Li2PbGeCl6 (space group R3), Na substituting for Li (site 1 of 2), 1 in 6 | HSE06 (remark: doubtful: it includes the strain energy of another functional's geometry) | substitution energy: 0.0 eV